Calculations on NaHSO4·H2O (Cc) with r2SCAN meta-GGA yield a hole mass (at 7° from a) of 9.5 m_e and a hole mass (along b) of 9.6 m_e. Calculations on BaH2At (Fmmm) with r²SCAN+rVV10 yield a hole mass (along c) of 0.33 m_e, a hole mass (along b) of 2.6 m_e and a hole mass (along a) of 2.7 m_e.